La$_{3}$CO$_{2}$ (space group P$\bar{3}$m1); r2SCAN meta-GGA; reflectivity for light of wavelength 450 nm 17 %; reflectivity for light of wavelength 550 nm 20 %; reflectivity for light of wavelength 633 nm 20 %; reflectivity for light of wavelength 650 nm 19 %
Y3Mg3PtCuAu (space group P-6); r2SCAN meta-GGA; reflectivity for light of wavelength 450 nm 55 %; reflectivity for light of wavelength 550 nm 61 %; reflectivity for light of wavelength 633 nm 63 %; reflectivity for light of wavelength 650 nm 63 %
La3Ni2Rh2As4 (space group P-3m1); r2SCAN meta-GGA; reflectivity for light of wavelength 450 nm 40 %; reflectivity for light of wavelength 550 nm 43 %; reflectivity for light of wavelength 633 nm 45 %; reflectivity for light of wavelength 650 nm 45 %
BaSrAgIn (space group Amm2); r2SCAN meta-GGA; reflectivity for light of wavelength 450 nm 43 %; reflectivity for light of wavelength 550 nm 50 %; reflectivity for light of wavelength 633 nm 54 %; reflectivity for light of wavelength 650 nm 55 %
Ti$_{2}$Pd$_{3}$Cu$_{4}$ (space group C2/m); r2SCAN meta-GGA; reflectivity for light of wavelength 450 nm 58 %; reflectivity for light of wavelength 550 nm 55 %; reflectivity for light of wavelength 633 nm 55 %; reflectivity for light of wavelength 650 nm 55 %
IrCuSn$_{4}$ (space group I4/mcm); r2SCAN meta-GGA; reflectivity for light of wavelength 450 nm 59 %; reflectivity for light of wavelength 550 nm 60 %; reflectivity for light of wavelength 633 nm 59 %; reflectivity for light of wavelength 650 nm 60 %
ThCr2Si2-type NdCo₂Si₂; r2SCAN meta-GGA; reflectivity for light of wavelength 450 nm 37 %; reflectivity for light of wavelength 550 nm 41 %; reflectivity for light of wavelength 633 nm 42 %; reflectivity for light of wavelength 650 nm 45 %
SrPtSnGe$_{2}$ (space group I4mm); r2SCAN meta-GGA; reflectivity for light of wavelength 450 nm 49 %; reflectivity for light of wavelength 550 nm 50 %; reflectivity for light of wavelength 633 nm 52 %; reflectivity for light of wavelength 650 nm 53 %
Ca$_{4}$Pt$_{2}$Cu (space group R$\bar{3}$m); r2SCAN meta-GGA; reflectivity for light of wavelength 450 nm 50 %; reflectivity for light of wavelength 550 nm 59 %; reflectivity for light of wavelength 633 nm 54 %; reflectivity for light of wavelength 650 nm 52 %
Sc$_{2}$CoAg (space group P4/mmm); r2SCAN meta-GGA; reflectivity for light of wavelength 450 nm 43 %; reflectivity for light of wavelength 550 nm 44 %; reflectivity for light of wavelength 633 nm 47 %; reflectivity for light of wavelength 650 nm 46 %
LaPtZn$_{2}$Al (space group Imm2); r2SCAN meta-GGA; reflectivity for light of wavelength 450 nm 51 %; reflectivity for light of wavelength 550 nm 55 %; reflectivity for light of wavelength 633 nm 62 %; reflectivity for light of wavelength 650 nm 65 %
Mg$_{6}$InBi (space group P4/mmm); r2SCAN meta-GGA; reflectivity for light of wavelength 450 nm 76 %; reflectivity for light of wavelength 550 nm 76 %; reflectivity for light of wavelength 633 nm 72 %; reflectivity for light of wavelength 650 nm 71 %
Am$_{2}$O$_{2}$Se (space group P$\bar{3}$m1); r2SCAN meta-GGA; reflectivity for light of wavelength 450 nm 20 %; reflectivity for light of wavelength 550 nm 14 %; reflectivity for light of wavelength 633 nm 8 %; reflectivity for light of wavelength 650 nm 6 %
LiRh$_{3}$Si$_{2}$ (space group P$\bar{3}$m1); r2SCAN meta-GGA; reflectivity for light of wavelength 450 nm 44 %; reflectivity for light of wavelength 550 nm 44 %; reflectivity for light of wavelength 633 nm 45 %; reflectivity for light of wavelength 650 nm 45 %
CaZn$_{2}$Al$_{4}$ (space group Cmmm); r2SCAN meta-GGA; reflectivity for light of wavelength 450 nm 73 %; reflectivity for light of wavelength 550 nm 71 %; reflectivity for light of wavelength 633 nm 70 %; reflectivity for light of wavelength 650 nm 71 %
Sr$_{3}$Ir$_{4}$Ga$_{2}$ (space group C2/m); r2SCAN meta-GGA; reflectivity for light of wavelength 450 nm 45 %; reflectivity for light of wavelength 550 nm 43 %; reflectivity for light of wavelength 633 nm 46 %; reflectivity for light of wavelength 650 nm 46 %
Ca3GaAlSn2 (space group Imm2); r2SCAN meta-GGA; reflectivity for light of wavelength 450 nm 48 %; reflectivity for light of wavelength 550 nm 47 %; reflectivity for light of wavelength 633 nm 46 %; reflectivity for light of wavelength 650 nm 45 %
Y3Rh4B4C3 (space group I4/mmm); r2SCAN meta-GGA; reflectivity for light of wavelength 450 nm 47 %; reflectivity for light of wavelength 550 nm 47 %; reflectivity for light of wavelength 633 nm 48 %; reflectivity for light of wavelength 650 nm 49 %
BaPdCuSb$_{2}$ (space group P4/nmm); r2SCAN meta-GGA; reflectivity for light of wavelength 450 nm 39 %; reflectivity for light of wavelength 550 nm 31 %; reflectivity for light of wavelength 633 nm 31 %; reflectivity for light of wavelength 650 nm 33 %
VCoGa$_{2}$ (space group P4/mmm); r2SCAN meta-GGA; reflectivity for light of wavelength 450 nm 42 %; reflectivity for light of wavelength 550 nm 48 %; reflectivity for light of wavelength 633 nm 53 %; reflectivity for light of wavelength 650 nm 53 %
MgGa2P2 (space group P63/mmc); r2SCAN meta-GGA; reflectivity for light of wavelength 450 nm 42 %; reflectivity for light of wavelength 550 nm 39 %; reflectivity for light of wavelength 633 nm 36 %; reflectivity for light of wavelength 650 nm 36 %
HfAuZn (space group P-62m); r2SCAN meta-GGA; reflectivity for light of wavelength 450 nm 51 %; reflectivity for light of wavelength 550 nm 58 %; reflectivity for light of wavelength 633 nm 58 %; reflectivity for light of wavelength 650 nm 58 %
Ca2RhIr3Ga4 (space group P-4m2); r2SCAN meta-GGA; reflectivity for light of wavelength 450 nm 58 %; reflectivity for light of wavelength 550 nm 61 %; reflectivity for light of wavelength 633 nm 61 %; reflectivity for light of wavelength 650 nm 61 %
La$_{4}$BiTe$_{7}$ (space group P$\bar{4}$m2); r²SCAN+rVV10; reflectivity for light of wavelength 450 nm 34 %; reflectivity for light of wavelength 550 nm 28 %; reflectivity for light of wavelength 633 nm 26 %; reflectivity for light of wavelength 650 nm 25 %